{"compound": "cesium manganese iodide", "space_group": "P6_3/mmc", "method": "DFT (r2SCAN)", "lattice constant a [Å]": 8.283, "cell length c [Å]": 6.946, "density ρ [g/cm³]": 4.575, "mean distance to the closest neighbouring atom [Å]": 3.155, "shortest Cs–neighbor distance in the first coordination shell [Å]": 4.142, "longest Cs bond length in the first coordination shell [Å]": 4.250, "measured": "a = 8.18, c = 6.95 Å (single crystal, X-ray diffraction)"}
{"compound": "intermetallic EuPb3", "space_group": "P4/mmm", "method": "DFT (r2SCAN)", "electronic density of states near the Fermi level (within about 0.4 eV) [states/eV per atom]": 0.773, "largest atomic spin magnetic moment [μB]": 6.533}
{"compound": "barium calcium hafnium oxide (BaCaHf2O6)", "space_group": "P4/mmm", "system": "at 6 GPa", "method": "PET-OMAD-S (machine-learned potential)", "atomic volume [Å³/atom]": 13}
{"compound": "ordered PbS0.25Se0.75", "space_group": "I4/mmm", "system": "+0.75% uniaxial strain along [001]", "method": "GFN1-xTB (tight binding)", "E_strained − E_unstrained [meV/atom]": 1.281, "uniaxial stress (+ tensile, − compressive) [GPa]": 2.128}
{"compound": "Al2PAs", "space_group": "R3m", "system": "+1.5% biaxial strain in the (0001) plane", "method": "DFT (PBE)", "lattice constant a [Å]": 4.031, "cell length c [Å]": 19.32, "density ρ [g/cm³]": 2.929, "mean distance to the closest neighbouring atom [Å]": 2.422, "shortest As–neighbor distance in the first coordination shell [Å]": 2.475, "longest As bond length in the first coordination shell [Å]": 2.480}
{"compound": "hafnium tin sulfide (Hf3SnS8)", "system": "nanosheet", "method": "DFT (r2SCAN)", "ionization potential (IP) [eV]": 6.9}
{"compound": "intermetallic Cu2CoAg", "space_group": "Pmmm", "method": "DFT (PBE)", "density ρ [g/cm³]": 9.197, "mean distance to the closest neighbouring atom [Å]": 2.565, "lattice constant a [Å]": 2.705, "cell parameter along the b axis [Å]": 3.427, "cell length c [Å]": 5.724, "avg. NN distance at the Cu site (11 neighbors) [Å]": 2.622}
{"compound": "Sr2HfRuO6", "space_group": "P4/mmm", "method": "DFT (PBE)", "lattice constant a [Å]": 5.722, "cell length c [Å]": 4.057, "density ρ [g/cm³]": 6.886, "mean distance to the closest neighbouring atom [Å]": 2.176, "shortest Sr–neighbor distance in the first coordination shell [Å]": 2.861, "longest Sr bond length in the first coordination shell [Å]": 2.865}